4H-SiC, Pt_Si center, 4H polytype, charge 0, spin 1, on the hexagonal site of Si, about Cs symmetry, nucleus: C with 4 Si at 1.88 to 1.89 Å, 4.75 Å from the atom with the most spin, mean of 2 alike | r2SCAN on HSE06 geometries (remark: the ground state is unsure; in a test radical the isotropic part was over 25% off the all-electron value) | ¹³C isotropic hyperfine parameter a_iso: 7.40 MHz | anisotropic ¹³C HFC A_aniso (A∥ = A_iso + 2A_aniso): 1.13 MHz